DFT results

r²SCAN+rVV10 predicts that a surface N atom (bonded to 2 Si; level with the surface's top heavy atom; one of 6 alike) of β-Si3N4 (10-10) surface without adsorbates has a min. N-Si bond distance of 1.61 Å and a longest N–Si bond length of 1.62 Å.
r²SCAN+rVV10 predicts that an N atom (in H8NSi3; bonded to 3 Si, and to Al of the surface) of reacted trisilylamine (split into H8NSi3 (on Al and O) and H (on Al)) on clean α-Al2O3(0001) (coverage 0.73 per nm²) (remark: other products may be lower) has a min. N-Si bond distance of 1.77 Å, a longest N–Si bond length of 2.04 Å, a N(adsorbate)-Al(surface) bond distance of 1.91 Å and a perpendicular height above the outermost heavy atom of the adsorbate-free substrate of 2.1 Å.
r²SCAN+rVV10 predicts that an N atom (bonded to 3 Si of the surface) of reacted NF3 (split into N (on Si) and 3 × F (on Si)) on Si(100)-(2×1), with one OH and one H on each dimer, and every OH on the same side of the row (coverage 0.85 per nm²) (remark: other products may be lower) has a d_min(N_ads–Si_surf) of 1.72 Å, a longest adsorbate–surface N–Si bond of 1.84 Å and a perpendicular height above the outermost heavy atom of the adsorbate-free substrate of -2.0 Å.
r²SCAN+rVV10 predicts that an N atom (bonded to 2 Si and 2 Ti of the surface) of reacted NO (split into N (on Si and Ti) and O (on Si and Ti)) on bare (001) surface of C54-TiSi2 (coverage 0.64 per nm²) (remark: the thin slab distorts; the surface is metastable, as it has a lower form; other products may be lower) has a d_min(N_ads–Si_surf) of 1.73 Å, a longest adsorbate–surface N–Si bond of 1.75 Å, a d_min(N_ads–Ti_surf) of 2.31 Å, a longest adsorbate–surface N–Ti bond of 2.46 Å and a perpendicular height above the outermost heavy atom of the adsorbate-free substrate of 0.8 Å.